DFT results

DFT (PBEsol) gives Rb substituting for Ba in Ba2ZrPbO6 (Fm-3m) (1 in 8) an a of 8.457 Å, a doped-site bond distance d$_{avg}$, averaged over the 12 nearest neighbours of 3.074 Å and a change in average atomic volume of 0.313 %.
revTPSS gives a TaNbO$_{5}$(100) slab (Pmn2$_{1}$) (9.6 Å film) an EA of 3.97 eV.